pristine am-InGaZnO4 surface, surface O atom (bonded to Ga, Zn and In, and to In of the adsorbate; 1.8 Å below the adsorbate-free surface's top heavy atom) beside intact adsorbed InCl3, adsorption density 0.86 nm⁻²
functional: r²SCAN ΔSCF on r²SCAN+rVV10 geometries
remark: its lab check passed, but had no case like this; one small patch, and a learned potential made the glass
O 1s XPS binding energy referred to the vacuum level of the surface before adsorption and calibrated to a single measured peak: 536.49 eV
O 1s relative binding energy (substrate line set to zero): 0.46 eV
initial-state component of the O 1s binding energy shift with respect to the substrate line: 0.53 eV
O 1s XPS shift due to final-state effects, measured from the substrate's own peak: -0.07 eV

bare (0001)-oriented slab of hexagonal La2O3, surface O atom (bonded to 6 La; 2.0 Å below the adsorbate-free surface's top heavy atom) beside the adsorbed product of the step MoO2Cl2 → MoO2Cl* + Cl*, adsorption density 0.83 nm⁻²
functional: HSE06 ΔSCF on r²SCAN+rVV10 geometries
remark: its lab check passed, but had no case like this; the product may have lower forms; a little less sure, as it converged slowly
O 1s XPS binding energy referred to the vacuum level of the surface before adsorption and calibrated to a single measured peak: 532.73 eV

amorphous SiO2 layer between (0001)-oriented ruthenium electrodes with an additional 1.1 oxygen atoms per square nanometre, O atom (bonded to 2 Si at 1.64 to 1.65 Å with an angle of 129°; 3.2 Å into the amorphous SiO2 from the electrode's outer plane) in a stack
functional: r²SCAN ΔSCF
remark: atoms' shifts narrowly missed their lab check; one small model of the interface; the oxide's binding energies are probably too high
O 1s binding energy relative to the Fermi level, calibrated to one measured line: 531.64 eV

bare α-Al2O3(0001), surface O atom (bonded to 3 Al, and to Hf of the adsorbate; 0.2 Å below the adsorbate-free surface's top heavy atom; one of 2 alike) beside the adsorbed product of the step HfCl4 → HfCl3* + Cl*, coverage 0.73 per nm²
functional: HSE06 ΔSCF on r²SCAN+rVV10 geometries
remark: its lab check passed, but had no case like this; the product may have lower forms
O 1s XPS binding energy referred to the vacuum level of the surface before adsorption and calibrated to a single measured peak: 536.08 eV
O 1s relative binding energy (substrate line set to zero): 0.85 eV

clean RuAl(110), O atom (bonded to S, and to Ru of the surface) of intact adsorbed SOCl2, adsorption density 1.00 nm⁻²
functional: r²SCAN ΔSCF on r²SCAN+rVV10 geometries
remark: its lab check passed, but had no case like this; partly dissociated, with a bond stretched by over 18%; at best metastable, as a reacted form is lower
O 1s binding energy (referenced to the Fermi level, calibrated to one measured line): 530.85 eV

bare Ir(111), O atom (in C4CrO4; bonded to C; O-C 1.15 Å; one of 3 alike) of reacted Cr(CO)6 (split into C4CrO4 (on Ir) and 2 × CO (on Ir)), coverage 0.98 per nm²
functional: PBEsol ΔSCF on r²SCAN+rVV10 geometries
remark: its lab check passed, but had no case like this; other products may be lower
O 1s binding energy (referenced to the Fermi level, calibrated to one measured line): 531.74 eV

clean (100) surface of germanium with p(2×2) ordering of buckled dimers, O atom (in CO; bonded to C) of reacted Mo(CO)6 (split into C5MoO5 (on Ge) and CO (on Ge)), adsorption density 0.78 nm⁻²
functional: r²SCAN ΔSCF on r²SCAN+rVV10 geometries
remark: its lab check passed, but had no case like this; other products may be lower; less sure, as electrons probably drifted into a level that the hole pulls down
O 1s XPS binding energy referred to the vacuum level of the surface before adsorption and calibrated to a single measured peak: 538.34 eV

(-111)-oriented monoclinic HfO2 after surface hydroxylation (2.3 × 10¹⁴ terminal and 2.3 × 10¹⁴ bridging OH groups/cm²), surface O atom (bonded to Hf, and to Hf of the adsorbate; 0.3 Å above the adsorbate-free surface's top heavy atom; one of 2 alike) beside the adsorbed product of the step O-H* + (O)2Hf(NMe2)2* → (O)3Hf(NMe2)* + HNMe2 (earlier: Hf(NMe2)4 binds at O-H and loses NMe2 as HNMe2, then the grafted group loses NMe2 as HNMe2 to another O-H), adsorption density 0.76 nm⁻²
functional: HSE06 ΔSCF on r²SCAN+rVV10 geometries
remark: its lab check passed, but had no case like this; the product may have lower forms
O 1s XPS binding energy referred to the vacuum level of the surface before adsorption and calibrated to a single measured peak: 534.31 eV
O 1s relative binding energy (substrate line set to zero): -0.88 eV

amorphous SiO2 surface with Si-CH3 species at an areal density of 4.1 nm⁻², surface O atom (bonded to 2 Si, and to Al of the adsorbate; 1.5 Å below the adsorbate-free surface's top heavy atom) beside intact adsorbed AlCl3, adsorption density 0.69 nm⁻²
functional: r²SCAN ΔSCF on r²SCAN+rVV10 geometries
remark: its lab check passed, but had no case like this; one small patch, and a learned potential made the glass
O 1s XPS binding energy referred to the vacuum level of the surface before adsorption and calibrated to a single measured peak: 538.47 eV
O 1s relative binding energy (substrate line set to zero): 1.13 eV
initial-state component of the O 1s binding energy shift with respect to the substrate line: 1.21 eV
O 1s XPS shift due to final-state effects, measured from the substrate's own peak: -0.08 eV

hydroxylated (-111) surface of monoclinic ZrO2 with 4.5 bridging OH groups per nm², surface O atom (bonded to Zr, and to Zr of the adsorbate; accepting an H bond from O; 0.3 Å above the adsorbate-free surface's top heavy atom) beside the adsorbed product of the step O-H* + ZrCp(NMe2)3 → O-Zr(C5H5)(NMe2)2* + HNMe2, adsorption density 0.75 nm⁻²
functional: r²SCAN ΔSCF on r²SCAN+rVV10 geometries
remark: its lab check passed, but had no case like this; the product may have lower forms
O 1s XPS binding energy referred to the vacuum level of the surface before adsorption and calibrated to a single measured peak: 534.21 eV
O 1s relative binding energy (substrate line set to zero): -0.46 eV
initial-state component of the O 1s binding energy shift with respect to the substrate line: -0.37 eV
O 1s XPS shift due to final-state effects, measured from the substrate's own peak: -0.09 eV

Ru(0001)/amorphous HfO2/Ru(0001) stack, O atom (bonded to 4 Hf at 2.11 to 2.27 Å; 3.3 Å into the amorphous HfO2 from the electrode's outer plane) in a stack
functional: r²SCAN ΔSCF
remark: atoms' shifts narrowly missed their lab check; one small model of the interface; the stack has a lower, rebuilt form; the oxide's binding energies are probably too high
O 1s binding energy relative to the Fermi level, calibrated to one measured line: 530.44 eV

amorphous SiO2 between W(110) electrodes with 1.8 more O per nm², O atom (bonded to 3 W at 2.00 to 2.12 Å; 1.1 Å outside the electrode's outer plane) in a stack
functional: PBEsol ΔSCF on r²SCAN geometries
remark: atoms' shifts narrowly missed their lab check; one small model of the interface; the stack has a lower, rebuilt form; the oxide's binding energies are probably too high
O 1s binding energy relative to the Fermi level, calibrated to one measured line: 530.83 eV

bare Cu(111), O atom (bonded to H and O) of intact adsorbed H2O2, coverage 1.14 per nm²
functional: RPBE ΔSCF on r²SCAN+rVV10 geometries
remark: at best metastable, as a reacted form is lower
O 1s binding energy (referenced to the Fermi level, calibrated to one measured line): 531.96 eV

Si(111), with one H on each top Si atom, O atom (in Cl2HMoO2; bonded to Mo, and to 2 Si of the surface) of reacted MoO2Cl2 (split into Cl2MoO (on H and Si) and O (on Si)), coverage 0.87 per nm²
functional: r²SCAN ΔSCF on r²SCAN+rVV10 geometries
remark: its lab check passed, but had no case like this; other products may be lower
O 1s XPS binding energy referred to the vacuum level of the surface before adsorption and calibrated to a single measured peak: 536.56 eV

(0001)-oriented wurtzite-phase ZnO, surface-hydroxylated to 5.6 bridging OH groups/nm², surface O atom (bonded to Zn, and to Hf of the adsorbate; accepting an H bond from O; 0.5 Å above the adsorbate-free surface's top heavy atom) beside the adsorbed product of the step O-H* + Hf(NMe2)4 → O-Hf(NMe2)3* + HNMe2, adsorption density 0.92 nm⁻²
functional: PBEsol ΔSCF on r²SCAN+rVV10 geometries
remark: its lab check passed, but had no case like this; the slab has an unscreened polarization field; the slab's own field lowers the top's lines by roughly 0.2 eV against the substrate's; the product may have lower forms
O 1s XPS binding energy referred to the vacuum level of the surface before adsorption and calibrated to a single measured peak: 532.72 eV
O 1s relative binding energy (substrate line set to zero): -0.80 eV

clean (100) facet of the cubic polymorph of TaN (distorted structure), O atom (bonded to N, and to Ta of the surface) of intact adsorbed N2O, adsorption density 0.65 nm⁻²
functional: r²SCAN ΔSCF on r²SCAN+rVV10 geometries
remark: its lab check passed, but had no case like this; the thin slab distorts; the surface is metastable, as it has a lower form; the slab is probably too thin, so it may be 0.4 eV off; at best metastable, as a reacted form is lower
O 1s binding energy (referenced to the Fermi level, calibrated to one measured line): 530.80 eV

OH-terminated bixbyite In2O3(111) with a bridging OH density of 3.4 nm⁻², O atom (in CH3O3S; bonded to S, and to In of the surface; one of 3 alike) of the adsorbed product of the step OH* + MeSO3H → O3SMe* + H2O, adsorption density 0.56 nm⁻²
functional: PBEsol ΔSCF on r²SCAN+rVV10 geometries
remark: its lab check passed, but had no case like this; the product may have lower forms
O 1s XPS binding energy referred to the vacuum level of the surface before adsorption and calibrated to a single measured peak: 536.82 eV
O 1s relative binding energy (substrate line set to zero): 2.76 eV

(0001) face of SiC (4H polytype) in which every outermost silicon atom carries one hydrogen atom, O atom (in OH; bonded to H, and to Si of the surface; accepting an H bond from O) of reacted O2 (split into 2 × OH (with H from the slab, on Si)), adsorption density 1.02 nm⁻²
functional: HSE06 ΔSCF on r²SCAN+rVV10 geometries
remark: other products may be lower
O 1s XPS binding energy referred to the vacuum level of the surface before adsorption and calibrated to a single measured peak: 537.56 eV

HfO2/nitrided SiO2 on Si(001), mean line of the regular O atoms inside the amorphous HfO2 in a stack
functional: HSE06 ΔSCF
remark: one small model of the interface; includes this model's interface dipole
XPS binding energy of O 1s from the silicon valence-band edge, calibrated to a single measured peak: 530.59 eV

a-Y2O3 on a-SiO2, mean line of the regular O atoms inside the amorphous Y2O3 in a stack
functional: r²SCAN ΔSCF on HSE06 geometries
remark: one small model of the interface
XPS binding energy of O 1s from the valence-band edge of amorphous Y2O3, with single-line calibration to experiment: 527.63 eV

Ru(0001), with a quarter layer of O in hcp hollows (2×2), surface O atom (bonded to 3 Ru, and to Al of the adsorbate; 0.1 Å above the adsorbate-free surface's top heavy atom) beside intact adsorbed AlEt3, coverage 0.99 per nm²
functional: RPBE ΔSCF on r²SCAN+rVV10 geometries
remark: its lab check passed, but had no case like this
O 1s binding energy (referenced to the Fermi level, calibrated to one measured line): 530.71 eV

Al2O3 (amorphous) on In2O3(001) (bixbyite), mean line of the regular O atoms inside the amorphous Al2O3 in a stack
functional: PBEsol ΔSCF on HSE06 geometries
remark: one small model of the interface; includes this model's interface dipole
core-level O 1s binding energy (from the valence band maximum of bixbyite In2O3, calibrated to one measured line): 529.25 eV

a-Si3N4 with 4.3 NH2 sites and 4.3 NH sites per nm² of surface, O atom (bonded to C, and to Si of the surface) of intact adsorbed butanal, adsorption density 0.86 nm⁻²
functional: HSE06 ΔSCF on r²SCAN+rVV10 geometries
remark: its lab check passed, but had no case like this; one small patch, and a learned potential made the glass; the surface is metastable, as it has a lower form; at best metastable, as a reacted form is lower
O 1s XPS binding energy referred to the vacuum level of the surface before adsorption and calibrated to a single measured peak: 535.09 eV

Mo(110)/amorphous Al2O3/Mo(110) stack, O atom (bonded to 1 Al at 1.81 Å and 3 Mo at 2.09 to 2.15 Å; 1.3 Å outside the electrode's outer plane) in a stack
functional: LAK ΔSCF on r²SCAN geometries
remark: atoms' shifts narrowly missed their lab check; one small model of the interface; the stack has a lower, rebuilt form; the oxide's binding energies are probably too high
O 1s binding energy relative to the Fermi level, calibrated to one measured line: 530.96 eV

orthorhombic Hf0.5Zr0.5O2(100) on amorphous SiO2, mean line of the regular O atoms inside the amorphous SiO2 in a stack
functional: r²SCAN ΔSCF on HSE06 geometries
remark: one small model of the interface; the alloy is an ordered stand-in; includes this model's interface dipole
core-level O 1s binding energy (from the valence band maximum of orthorhombic Hf0.5Zr0.5O2, calibrated to one measured line): 529.92 eV

TaC(001)/m-HfO2(001)/TaC(001) MIM structure, O atom (bonded to 3 Hf at 2.02 to 2.38 Å and 1 Ta at 2.20 Å; 2.1 Å into the monoclinic HfO2(001) from the electrode's outer plane) in a stack
functional: r²SCAN ΔSCF
remark: atoms' shifts narrowly missed their lab check; one small model of the interface; the oxide's binding energies are probably too high
O 1s binding energy relative to the Fermi level, calibrated to one measured line: 531.42 eV

pristine Co(0001), O atom (bonded to C, and to Co of the surface) of intact adsorbed HCOOH, adsorption density 1.19 nm⁻²
functional: PBEsol ΔSCF on r²SCAN+rVV10 geometries
O 1s binding energy (referenced to the Fermi level, calibrated to one measured line): 532.23 eV

clean AlN(10-10), O atom (in CHO2; bonded to C, and to Al of the surface; one of 2 alike) of reacted HCOOH (split into CHO2 (on Al) and H (on N)), adsorption density 1.08 nm⁻²
functional: r²SCAN ΔSCF on r²SCAN+rVV10 geometries
remark: its lab check passed, but had no case like this; other products may be lower; less sure, as electrons probably drifted into a level that the hole pulls down
O 1s XPS binding energy referred to the vacuum level of the surface before adsorption and calibrated to a single measured peak: 538.11 eV

pristine Rh(111), O atom (in C4O4W; bonded to C, and to Rh of the surface) of reacted W(CO)6 (split into C4O4W (on Rh) and 2 × CO (on Rh)), adsorption density 1.01 nm⁻²
functional: PBEsol ΔSCF on r²SCAN+rVV10 geometries
remark: its lab check passed, but had no case like this; other products may be lower
O 1s binding energy (referenced to the Fermi level, calibrated to one measured line): 531.22 eV